Computed values

| crystal | symmetry | case | method | remark | result |
|---|---|---|---|---|---|
| orthorhombic Y2Mo3O12 | Pbcn | - | DFT-r2SCAN | - | r.m.s. amplitude of vibration of yttrium parallel to the a axis at 298 K 0.112 Å; √⟨u_b²⟩ of Y at 298 K 0.104 Å; Y c-axis RMS displacement at 298 K 0.105 Å; r.m.s. amplitude of vibration of molybdenum parallel to the a axis at 298 K 0.118 Å; √⟨u_b²⟩ of Mo at 298 K 0.117 Å; Mo c-axis RMS displacement at 298 K 0.113 Å |
| V2Te2O9 | P21/c | interstitial Te, in the growth that favours it most | r²SCAN with HSE06 band edges | - | formation energy (charge +1, Fermi level at VBM) 1.24 eV |
| Cu2Al2TeSe3 | C2 | - | GW (G₀W₀@r²SCAN) | - | calculated E_g (direct) 2.25 eV; calculated band gap with SOC 2.21 eV; calculated E_g^dir (with SOC) 2.21 eV |
| Y3Mg3PtCuZn | P-6 | - | DFT-r2SCAN | - | V_zz(Pt) 26.9 ×10²¹ V/m²; asymmetry parameter η of the Pt EFG tensor 0.00 |
| CsCeAuS3 | P21/m | - | r²SCAN+rVV10 | - | V_zz(Au) -27.3 ×10²¹ V/m²; asymmetry parameter η of the Au EFG tensor 0.32 |
| Li5CrBr4Cl4 | Cmmm | - | r²SCAN + spin-orbit coupling | - | magnetocrystalline anisotropy coefficient 0.077 MJ/m³; MCA energy 0.14 meV per magnetic atom |
| Sr4BiNTe | I4mm | - | r²SCAN + spin-orbit coupling | The undoped crystal's own electrons and holes change the coefficient by 10 μV/K or more up to 10¹⁸ per cm³ at 900 K, and the second set's often at heavier doping and lower temperature too. Those values hang on the gap, and on giving electrons and holes the same relaxation time. r2SCAN usually makes a gap too narrow. HSE06 gives these bands a gap of 0.94 eV | Seebeck coefficient S_c of the undoped material at 600 K 9 μV K⁻¹ |
| double perovskite Ba2YSbO6 | Fm-3m | Sb vacancy | r²SCAN with HSE06 band edges | - | trap level E_t − E_v (2+/3+) 1.28 eV; trap depth E_c − E_t (2+/3+) 4.44 eV |
| V3PtC | R-3m | - | DFT-r2SCAN | - | DOS(E_F) 0.35 per eV per atom |
| Ir2Sn3 | P63/mmc | - | DFT-r2SCAN | - | V_zz(Ir) -21.8 ×10²¹ V/m²; asymmetry parameter η of the Ir EFG tensor 0.00; absolute value of eQV_zz/h at the iridium nucleus 430 MHz; highest nuclear quadrupole resonance frequency of iridium 215 MHz |
| CaCoIrP2 | I-4m2 | - | DFT-r2SCAN | - | V_zz(Ir) 0.61 ×10²¹ V/m²; asymmetry parameter η of the Ir EFG tensor 0.35; absolute value of eQV_zz/h at the iridium nucleus 12.0 MHz; highest nuclear quadrupole resonance frequency of iridium 6.14 MHz |
| Bi(0001)/quartz-structured SiO2(0001) stack | - | - | r²SCAN+rVV10 | - | interfacial spacing d 3.37 Å |
| MnVS4 | P2/m | - | r²SCAN + spin-orbit coupling | - | m_orb(Mn) for M ∥ [1 0 −0.08] 0.002 Bohr magnetons; m_orb(V) for M ∥ [1 0 −0.08] -0.020 Bohr magnetons; orbital moment μ_L of Mn for b-axis magnetisation 0.002 Bohr magnetons |
| D023 HfAl3 | I4/mmm | - | r²SCAN + spin-orbit coupling | The undoped crystal's own electrons and holes change the coefficient by 10 μV/K or more up to 10²¹ per cm³ at 300 K, up to 10²¹ at 600 K and up to 10²¹ at 900 K, and the second set's often at heavier doping and lower temperature too. Those values, of which some even have their sign reversed, hang on the overlap, and on giving electrons and holes the same relaxation time | intrinsic Seebeck coefficient at 600 K -1 μV K⁻¹; intrinsic Seebeck coefficient at 900 K -3 μV K⁻¹ |
| baddeleyite-type TaON | - | Ta self-interstitial (Ta_i), defect formation energy minimized over growth conditions | r²SCAN with HSE06 band edges | further charges may be stable | formation energy (charge +3, Fermi level at VBM) -2.13 eV; formation energy (charge +2, Fermi level at VBM) 0.01 eV |
| CaNi3(CO3)4 | R32 | at 600 K | r²SCAN+U | - | heat-capacity-weighted anharmonic linewidth (% of frequency) 4.9 |